{"compound": "Bi₃Sn₂Au₄", "space_group": "C2/m, monoclinic", "method": "DFT (PBEsol)", "minimum optical phonon frequency ω_min at the Γ point (imaginary modes negative) [cm⁻¹]": 26.30}
{"compound": "CoFe₃Ta₂", "system": "(10-10)-oriented film, with a thickness of about 12 Å, orientation given in the ordered crystal's own axes", "method": "DFT-LDA", "electron work function [eV]": 4.18}
{"compound": "V₂Se₃", "space_group": "P2₁/m, monoclinic", "method": "DFT (PBEsol)", "cell volume per atom [A^3/atom]": 17.1}
{"compound": "SnRuSc₂", "space_group": "P4/mmm, tetragonal", "system": "(110) slab, film thickness 4.5 Å", "method": "DFT-LDA", "density of states within about 0.2 eV of the Fermi energy [states/eV per atom]": 0.739}
{"compound": "Ag₂GeS₂Se", "space_group": "Cmc2₁, orthorhombic", "method": "DFT (PBEsol)", "remark": "doubtful: the gap is so narrow that the bands may be inverted", "average electron effective mass [m0]": 0.07}
{"compound": "BiSc₃Te₂", "space_group": "Immm, orthorhombic", "system": "(001) slab, film thickness 18.6 Å", "method": "r2SCAN meta-GGA", "electron work function [eV]": 3.12}
{"compound": "Li2HfCl6", "system": "Br substituting for Cl in a sheet, 1 in 24", "method": "rMS-RPBEl", "CBM depth below vacuum [eV]": 3.59}
{"compound": "Ga₂ZnPt₂", "space_group": "P4/mbm, tetragonal", "system": "(100) slab, film thickness 10.4 Å", "method": "HISS", "electron work function [eV]": 4.96}
{"compound": "RbNaIrF6", "space_group": "P312", "system": "neutral H interstitial, 27-atom cell", "method": "r²SCAN+D3(BJ)", "M_tot per cell [μB]": 2, "maximum spin magnetic moment on a single atom [μB]": 0.532}
{"compound": "ordered Sn₀.₂₅Si₀.₇₅", "space_group": "Cm, monoclinic", "method": "DFT (PBEsol)", "average distance between Si and its 4 nearest neighbours [Å]": 2.443, "average distance between Sn and its 4 nearest neighbours [Å]": 2.572}
{"compound": "delta-AlLiO₂", "system": "(110) slab, film thickness 9.6 Å", "method": "HSE06 hybrid DFT", "theoretical Eg (direct) [eV]": 5.291}
{"compound": "Ta3MoS7Se", "space_group": "R3m", "system": "neutral Ta vacancy (site 3 of 3), 36-atom cell, from the pure elements", "method": "rev-vdW-DF2", "remark": "doubtful: it includes the strain energy of another functional's geometry", "defect formation enthalpy ΔHf [eV]": 5.70}
{"compound": "InTaOBr4", "space_group": "C2", "system": "sheet, 4 layers", "method": "HSE06 hybrid DFT", "average electron effective mass [m0]": 0.48}
{"compound": "inverse spinel Fe₂NiO₄", "space_group": "Imma, orthorhombic", "system": "Co_Ni, 1 in every 4 substituted", "method": "r2SCAN meta-GGA", "M_tot per cell [μB]": 45, "maximum spin magnetic moment on a single atom [μB]": 4.004}
{"compound": "Zn₂Pd₂Ca", "space_group": "I4/mmm, tetragonal", "method": "PET-OMat-S (machine-learned potential)", "minimum optical phonon frequency ω_min at the Γ point (imaginary modes negative) [cm⁻¹]": 44.07}
{"compound": "orthorhombic CoSe2", "space_group": "Pnnm", "system": "(010) surface, 8.6 Å film", "method": "PET-OMat-S (machine-learned potential)", "surface energy [J m⁻²]": 0.38}
{"compound": "Cu₂GeS₃", "space_group": "Imm2, orthorhombic", "system": "In_Ge, 1 in every 5 substituted", "method": "r²SCAN+D3(BJ)-ATM", "remark": "doubtful: it includes the strain energy of another functional's geometry", "energy of substitution [eV]": -0.86}
{"compound": "NiLi₂O₆I", "space_group": "R3, rhombohedral", "system": "Va_Ni (q = 0), periodic cell with 40 atoms", "method": "DFT (PBEsol)", "density of states within about 0.4 eV of the Fermi energy [states/eV per atom]": 0.301, "M_tot per cell [μB]": 0.000, "maximum spin magnetic moment on a single atom [μB]": 0.000}
{"compound": "Co₂IrCr", "space_group": "Cmcm, orthorhombic", "system": "(001) slab, film thickness 6.0 Å", "method": "r2SCAN meta-GGA", "remark": "doubtful", "electron work function [eV]": 5.02}
{"compound": "epsilon-Fe2N-type W₂C", "system": "(11-20) slab, film thickness 7.8 Å", "method": "HSEsol", "density of states within about 0.2 eV of the Fermi energy [states/eV per atom]": 0.464}
{"compound": "W₂Ta₂S₃Se₅", "space_group": "P3m1, trigonal", "system": "Va_W (q = 0) (site 2 of 2), periodic cell with 48 atoms", "method": "r²SCAN+rVV10", "mean outward NN displacement Δr around the defect [Å]": 0.036, "largest host-atom relaxation distance [Å]": 0.133}
{"compound": "Hf3Zr4CN6", "space_group": "P1", "system": "neutral Hf vacancy (site 1 of 3), 28-atom cell", "method": "TPSS", "density of states within about 0.4 eV of the Fermi energy [states/eV per atom]": 0.250}
{"compound": "Ca₄S₃", "space_group": "R-3m, rhombohedral", "method": "DFT (PBEsol)", "ΔEf [eV/atom]": -1.87}
{"compound": "MnScSi", "system": "(100)-oriented film, roughly 8 angstroms thick, using the ordered phase's crystallographic axes, outermost manganese atoms replaced by iron", "method": "SOGGA", "net spin moment [μB/atom]": 0.63}